Simulation summary

Al (Fm-3m) by RPBE + Boltzmann transport => intrinsic (phonon-limited) resistivity ρ at 295 K 2.54 μΩ·cm, intrinsic (phonon-limited) resistivity ρ at 373 K 3.32 μΩ·cm, intrinsic (phonon-limited) resistivity ρ at 673 K 6.20 μΩ·cm
amorphous In-Ga-Zn-O (In:Ga:Zn = 1:1:2), O atom (bonded to 2 In and 2 Zn; 2.63 Å from the defect) at an O vacancy (charge 0; the missing O was bonded to 2 Ga and 1 Zn; nearest metals Ga at 1.4 Å, Ga at 1.4 Å, Zn at 2.1 Å, In at 3.1 Å and Zn at 3.2 Å) by HSE06 on r2SCAN geometries (remark: such values missed their lab check; a learned potential made the glass) => ¹⁷O NMR quadrupolar coupling parameter C_Q 2.07 MHz
[TaO(H3SiO4)(OH)3(H2O)]⁻ dissolved in water, distorted octahedral, singlet, ligand bound by 1 O, protonated at O ×3; ligand, in any protonation state: silicate by ωB97M-V/SMD//B3LYP-D4 with no outer waters => ligand O–Ta Wiberg bond order 0.63, WBI for the terminal Ta–oxo bond 1.64, Ta–OH Wiberg bond index (min) 0.59, max Wiberg BO for Ta–hydroxo bonds 0.77, Ta–OH₂ bond order (Wiberg) 0.17
the reaction TiI4* → TiI3* + I* on Si-terminated C54-TiSi2(111) by harmonic transition-state theory on RPBE//rev-vdW-DF2 (remark: the saddle has no imaginary mode on a rigid slab; the saddle is mainly another motion than the bond's breaking; the reactant is unbound in this method, so this means little) => log₁₀ of the forward rate constant kf (s⁻¹) at 200 °C 11.4, log₁₀ of the forward rate constant kf (s⁻¹) at 300 °C 11.6, log₁₀ of the forward rate constant kf (s⁻¹) at 400 °C 11.7
the reaction Al(CH3)2* → Al(CH3)* + CH3* on Al-terminated θ-CuAl2(001) by RPBE//rev-vdW-DF2 => intrinsic activation energy of the surface step, from the adsorbed reactant 0.05 eV
the reaction SiH3SiH2SiH2* → SiH2SiH2* + SiH3* on Si-terminated ZrSi2(021) (axes c < a < b) by RPBE//rev-vdW-DF2 (remark: not checked against measurements) => reaction energy for separately adsorbed reactants and products -1.46 eV
an O vacancy with added N near the interface of amorphous HfO2 on amorphous In3GaZn2O8, 0.5 Å into the amorphous In3GaZn2O8 from interface 2 by HSE (remark: one site in one model) => total spin magnetic moment (q = +2) 1 μ_B, shortest bond length of the N atom, to O, charge state +2 1.356 Å, IAO charge of the N atom, charge state +2 -0.34 e, peak single-atom spin from Hirshfeld population analysis, on N, in the +2 charge state 0.60 μ_B
aluminum nitride (AlN) (P6_3mc), periodically ordered alloy containing 1 Sc_Al per 2 Al lattice sites, wurtzite structure, neutral AlScN2 cell of symmetry P3m1, Sc fills whole (0001) planes, in shear on (10-10) along [-12-10], other stresses relaxed by r²SCAN => relative change in shear-plane spacing at 1.4% shear strain 0.0 %, relative change in shear-plane spacing at 3.5% shear strain 0.2 %, relative change in shear-plane spacing at 7% shear strain 0.7 %, relative change in shear-plane spacing at 10.5% shear strain 1.4 %, relative change in shear-plane spacing at 14% shear strain 2.4 %, relative change in shear-plane spacing at 16.5% shear strain 3.2 %
the aqueous cleavage of the Si-N bond of SiH3-NHSiH3 (a cluster model of hydrogen-rich nitride or polysilazane) by HF2⁻, 3 further explicit waters, etchant at 1 mol/L, associative path by PBE0-D3(BJ)/SMD//B3LYP-D4 (remark: this method missed its lab check) => G_rel of the reactant complex (RC) at 25 °C, with the infinitely separated reactants set to zero 24.7 kJ/mol, Gibbs free energy of the first transition state (Si-F bond formation and H transfer) relative to the separated reactants at 25 °C 47.4 kJ/mol, ΔG of the adduct intermediate with respect to the separate reactants at 25 °C -6.8 kJ/mol, G_rel of the product complex (25 °C, reference: infinitely separated reactants) -17.6 kJ/mol
amorphous In-Ga-Zn-O (In:Ga:Zn = 2:1:2), O vacancy (charge +1; the missing O was bonded to 2 In, 1 Ga and 1 Zn; nearest metals Zn at 1.9 Å, In at 2.2 Å, Ga at 2.4 Å, In at 2.6 Å and Zn at 3.1 Å) by HSE (remark: not checked against measurements; a learned potential made the glass; it may ionize in a larger cell) => energy with respect to the mean of the two adjacent charge states (positive means this state is never stable) 0.52 eV
clean Ru(0001), reaction RuCp2 → C10H9Ru* + H* (by C-H scission; RuCp2 = bis(cyclopentadienyl)ruthenium) at a full inhibitor layer of ethanol (bound by EtOH → C2H5O* + ½ H2; 5.7 per nm²), less one molecule per cell,, 1.57 nm² cell, gas at 10 Pa by transition-state theory on rev-vdW-DF2//r2SCAN+rVV10 (remark: not checked against measurements; from a constrained structure, not a true saddle; the inhibitors move aside, over an unknown barrier; the top may be a constrained point on the way into the layer; with estimated vibrations) => Arrhenius Ea of the reaction from the adsorbed state at 250 °C 0.42 eV, log10 of the rate constant from the adsorbed state in s⁻¹ at 250 °C 8.0, log10 of the reverse rate constant in s⁻¹ at 250 °C 11.7, log10 of the reactive sticking probability at 250 °C -4.1
clean Si(111)-2×2 with adatoms, band of the Si-H stretch of SiH bonded to four Si (one mode per cell) at the reacting site after the step BH3(g) → BH2* + H* (at an adatom and the nearest rest atom (bare Si and bare Si)), 1.5 nm² cell by GGA-PBEsol (remark: not checked against measurements; the product may have lower forms; rough, from few k-points) => total in-plane IR intensity per cell (both components added) 0.0 km/mol
amorphous In-Ga-Zn-O (In:Ga:Zn = 4:2:3), Zn atom (bonded to 4 O; 3.49 Å from the defect) at interstitial H (charge +1; as a hydroxyl; nearest metals Zn at 2.5 Å, Zn at 2.5 Å, In at 2.5 Å, Ga at 2.8 Å and Ga at 2.8 Å) by r²SCAN (remark: not checked against measurements; a learned potential made the glass; without the cell's charged background, about 0.2 eV higher per unit of positive charge; with the core hole its sign may differ) => initial-state Zn 1s binding energy relative to the average for zinc in the defect-free film 0.29 eV, Zn 1s binding energy shift in the initial-state approximation, relative to the same atom without the defect 0.06 eV
SiH adsorbed on Mo(321) by rev-vdW-DF2 (remark: this method missed its lab check; some starts fell apart, so it may be short-lived) => formation energy relative to SiH4(g) and H2(g) -1.89 eV
beta-YF3, Sn_Y center by DD-RSH-CAM (remark: the carriers may be the host's own; a charge may not be stable; this method missed its lab check on levels) => emission bandwidth at 300 K for hole capture by a center of charge -2 0.81 eV
a-InGaZnO4 obtained at a quenching rate of 270 K ps⁻¹, O atom (bonded to 2 In, 1 Ga and 1 Zn at 1.89 to 2.35 Å), defect-free, quenched sample 3 by LAK on r2SCAN geometries (remark: such values missed their lab check; a learned potential made the glass; the sign means little, as η is near 1) => ¹⁷O NMR quadrupolar coupling parameter C_Q 2.93 MHz
platinum zinc arsenide (Pt5ZnAs) (P4/mmm), r2SCAN structure by PBEsol + Boltzmann transport with a constant mean free path (remark: the same calculation in r2SCAN missed its lab check) => apparent carrier concentration from the magnitude of the mean Hall coefficient at 295 K 1.25 ×10²² cm⁻³, Hall mobility per nanometre of carrier mean free path (T = 295 K) 3.42 cm² V⁻¹ s⁻¹
zinc-blende CdS (F-43m), Cu_Cd center by DD-RSH-CAM (remark: a further charge may be stable; this method missed its lab check) => most positive thermodynamically stable charge state 0.00 e, lowest thermodynamically stable charge state -1 e
free-standing 2H-WSe2 monolayer with W replacing one Se atom and a neighbouring Se atom missing from the same plane by r2SCAN+rVV10 (remark: such values missed their lab check) => trap level Et − Ev (2+/+) -0.62 eV, trap depth Ec − Et (2+/+) 2.32 eV, (+2/+1) charge transition level relative to the vacuum level -5.96 eV, trap level Et − Ev (+/0) 0.21 eV, trap depth Ec − Et (+/0) 1.49 eV, (+1/0) charge transition level relative to the vacuum level -5.14 eV
polar Pca2₁ HfO2 with cation-site fractions of 12.5% Ga and 12.5% Nb, stress-free, one quasi-random Hf24Ga4Nb4O64 cell by LDA => mean static dielectric constant at fixed strain 24.1, clamped static relative permittivity along a (long axis) 20.2, constant-strain static dielectric constant, b-axis component 26.8, ε33^S (static, polar axis c) 25.2
L12 Al3Sc (Pm-3m), Mg_Al center by GGA-PBEsol (remark: not checked against measurements) => lowest principal elastic dipole moment (positive sign: defect expands the lattice) 3.1 eV, intermediate eigenvalue of the elastic dipole tensor (positive for lattice expansion) 3.4 eV, largest principal value of the elastic dipole tensor (positive for lattice expansion) 3.4 eV
nickel antimonide (Ni5Sb2) (C2/m), r2SCAN structure, axes b < c < a by GGA-PBEsol => mean Fermi velocity vF 3.56 ×10⁵ m/s
HfZrO4 (Pc), C on O's site next to interstitial H, polar orthorhombic phase, Hf and Zr in alternate (001) planes, charge -1, on the O site with 2 Hf at 2.12 to 2.24 Å and 2 Zr at 2.15 to 2.26 Å, atom: Hf with 6 O at 2.04 to 2.27 Å, 1 C at 2.18 Å and 1 H at 2.18 Å, 2.2 Å from the defect by r2SCAN ΔSCF (remark: such values missed their lab check, which had only other elements; the frozen core may make Hf's shifts 10 to 20% too large) => Hf 4f binding energy shift with respect to the pristine bulk -0.73 eV, Hf 4f initial-state CLS vs. defect-free bulk -0.51 eV, screening contribution to the Hf 4f binding-energy shift with respect to the pristine crystal -0.22 eV
CH2C(CH)OH adsorbate on Rh(111) by rev-vdW-DF2 (remark: this method missed its lab check) => E_form (ref. CH4(g), H2O(g), H2(g)) 2.70 eV
gas-phase dissociative ionization e⁻ + ReO3Me → ReO2Me + O⁺ + 2 e⁻ by r2SCAN-D4//ωB97X-D3(BJ) (remark: not checked against measurements) => 0 K thermochemical threshold energy 20.62 eV
a single Cu adatom at a B step (with a triangular microfacet), with Ni in every second site of its edge, of Cu(111) by GGA-PBEsol (remark: the same calculation in r2SCAN+rVV10 missed its lab check on barriers; the added element's arrangement is assumed) => upper-terrace diffusion barrier (hopping) 0.074 eV, Ed for hopping along the lower side of the step edge 0.430 eV, Ea for step descent by hopping (initial state at the upper step edge) 0.500 eV, step-edge (Ehrlich–Schwoebel) barrier for interlayer hopping, descent saddle minus terrace saddle 0.309 eV, step-descent barrier by exchange, from the upper step edge 0.311 eV, EES (exchange), descent saddle relative to terrace saddle 0.120 eV
gas-phase dissociative ionization e⁻ + ZnMeI → ZnMe⁺ + I + 2 e⁻ by CCSD(T)//ωB97X-D3(BJ) (remark: not checked against measurements) => 0 K thermochemical threshold energy 10.74 eV
Br-doped β-Ga2O3 (C2/m, 5.56% of O sites substituted, 3.2×10²¹ cm⁻³), periodic array of neutral dopants, site beside 3 Ga (1 of them tetrahedral), at the undoped r2SCAN lattice, no spin-orbit coupling by r²SCAN (remark: the same calculation in HSE06 missed its lab check; forms that distort the whole host were lower) => calculated doping-induced change in the separation of the host-like conduction and valence band edges -0.286 eV
In-Ga-O in the amorphous phase (In:Ga at. ratio 1:1), O atom (bonded to 3 In; to 4 In and 1 Ga without the defect; 3.53 Å from the defect) at an O vacancy holding two H (charge +2; as one H on metal and a hydroxyl; the missing O was bonded to 1 In and 2 Ga; nearest metals Ga at 1.8 Å, Ga at 1.9 Å, In at 2.4 Å, Ga at 3.4 Å and In at 3.8 Å) by r²SCAN (remark: not checked against measurements; a learned potential made the glass; without the cell's charged background, about 0.2 eV higher per unit of positive charge; with the core hole its sign may differ) => initial-state O 1s binding energy relative to the average for oxygen in the defect-free film -0.40 eV, O 1s binding energy shift in the initial-state approximation, relative to the same atom without the defect -0.07 eV
two-atom system of uncharged F and Al in free space, lowest electronic state found, the interaction energy over the bare nuclei's repulsion by scalar-relativistic r2SCAN (remark: not checked against measurements) => screening function Φ(R = 0.35 Å) 0.169, screening function Φ(R = 0.4 Å) 0.136, screening function Φ(R = 0.45 Å) 0.111, screening function Φ(R = 0.5 Å) 0.0917, screening function Φ(R = 0.6 Å) 0.0661, screening function Φ(R = 0.7 Å) 0.0508
[Ca(H2O)8]²⁺ + C5H7O2⁻ = [Ca(C5H7O2)(H2O)5]⁺ + 3 H2O (aqueous), ligand, in any protonation state: acetylacetonate by ωB97M-V/SMD//B3LYP-D4 with 12 explicit outer waters (remark: this method missed its lab check; the method's mean absolute error on like measurements is 1.8 log units) => decadic logarithm of the complexation constant at 25 °C 6.2, ΔG°_rxn(25 °C) -35.5 kJ/mol
adatom of O on free-standing puckered monolayer SnSe by r2SCAN+rVV10 + spin-orbit coupling (remark: the same atoms are lower as another defect; one charge is never the lowest in HSE06 (negative U); an unsure charge correction; such values missed their lab check) => trap level Et − Ev (-/2-) 0.53 eV, trap depth Ec − Et (-/2-) 0.77 eV, (-1/-2) charge transition level relative to the vacuum level -4.11 eV